{"compound": "Cs₂Mg₂Zn₆As₃P₃", "space_group": "C2", "method": "PBEsol", "volume [Å³ per atom]": 22.5}
{"compound": "CrPd2Au", "space_group": "P4/mmm", "method": "HSE06", "volume [Å³ per atom]": 15.7}
{"compound": "Ni₄SnSiO₈", "space_group": "F-43m", "method": "PBEsol", "volume [Å³ per atom]": 10.1}
{"compound": "LaTlSeTe", "space_group": "R3m", "method": "PBEsol", "volume [Å³ per atom]": 33.4}
{"compound": "La₄Al₃InSe₈", "space_group": "Cm", "method": "PET-OMat-S (machine-learned potential)", "volume [Å³ per atom]": 25.6}
{"compound": "MgHg₂S₃", "space_group": "Cmc2₁", "method": "PET-OMat-S (machine-learned potential)", "volume [Å³ per atom]": 25.6}
{"compound": "Y₆Cu₆Te₂Se", "space_group": "P-62m", "method": "r2SCAN", "volume [Å³ per atom]": 22.6}
{"compound": "InGa2Sb3", "space_group": "Cmc21", "method": "HSE06", "volume [Å³ per atom]": 30.9}
{"compound": "CdAlCl₄", "space_group": "P-1", "method": "PET-MAD-S 1.6+D3(BJ) (machine-learned potential)", "volume [Å³ per atom]": 26.9}
{"compound": "RhCoNi₂Ag₂", "space_group": "P1", "method": "PET-OMat-S (machine-learned potential)", "volume [Å³ per atom]": 13.8}
{"compound": "BaHfS3", "space_group": "R-3c", "method": "r2SCAN", "volume [Å³ per atom]": 24.7}
{"compound": "Pd₈Si", "space_group": "I4/mmm", "method": "PET-MAD-S 1.6 (machine-learned potential)", "volume [Å³ per atom]": 14.6}
{"compound": "KLiO", "space_group": "Cmce", "method": "MACE-MPA-0+D3(BJ) (machine-learned potential)", "volume [Å³ per atom]": 14.4}
{"compound": "HfZr3Ta4Nb4", "space_group": "Cm", "method": "PBEsol", "volume [Å³ per atom]": 18.8}
{"compound": "KNa₂LaI₆", "space_group": "R3", "method": "MACE-MPA-0 (machine-learned potential)", "volume [Å³ per atom]": 45.0}
{"compound": "Zr₄PtGa", "space_group": "P4/mcc", "method": "PBEsol", "volume [Å³ per atom]": 19.8}
{"compound": "La₃AuAg₃", "space_group": "Imm2", "method": "r2SCAN", "volume [Å³ per atom]": 27.2}
{"compound": "AgCu₄Zn₅", "space_group": "P4/mmm", "method": "r2SCAN", "volume [Å³ per atom]": 13.1}
{"compound": "Mg₅Cu", "space_group": "P-62m", "method": "EAM (force field)", "volume [Å³ per atom]": 20.9}
{"compound": "Mg₄Sc₆HfZr", "space_group": "I4/mmm", "method": "r2SCAN+SOC", "volume [Å³ per atom]": 23.5}
{"compound": "Fr₈HfZrTe₈", "space_group": "Amm2", "method": "HSE06", "volume [Å³ per atom]": 54.2}
{"compound": "Li₄Nb₄SO₇", "space_group": "Cm", "method": "PBEsol", "volume [Å³ per atom]": 10.3}
{"compound": "Pb2CdSnTe4", "space_group": "R3m", "method": "PBEsol", "volume [Å³ per atom]": 31.1}
{"compound": "Ta₅W₄Cu", "space_group": "P4/mmm", "method": "r2SCAN+SOC", "volume [Å³ per atom]": 16.5}
{"compound": "VZnCd₂Ga₃", "space_group": "C2/m", "method": "HSE06", "volume [Å³ per atom]": 17.9}
{"compound": "Cu₂LaSbO₂SSe", "space_group": "Imm2", "method": "HSE06", "volume [Å³ per atom]": 16.7}
{"compound": "rubidium orthosilicate", "space_group": "P-1", "method": "MACE-MPA-0 (machine-learned potential)", "volume [Å³ per atom]": 20.9}
{"compound": "WIrRh3Ni3", "space_group": "P-4m2", "method": "MACE-MPA-0 (machine-learned potential)", "volume [Å³ per atom]": 13.3}
{"compound": "CdHg₂Se₃", "space_group": "Cmc2₁", "method": "r2SCAN", "remark": "doubtful: two programs disagree under PBEsol", "volume [Å³ per atom]": 29.5}
{"compound": "ZrNbFe₃Co", "space_group": "R3m", "method": "PET-OMat-S (machine-learned potential)", "remark": "not the ground state", "volume [Å³ per atom]": 13.7}
{"compound": "Sn8Bi2As3P", "space_group": "Pm", "method": "PBEsol", "volume [Å³ per atom]": 26.1}
{"compound": "Cu2In2Sb", "space_group": "C2/m", "method": "MACE-MPA-0 (machine-learned potential)", "volume [Å³ per atom]": 21.0}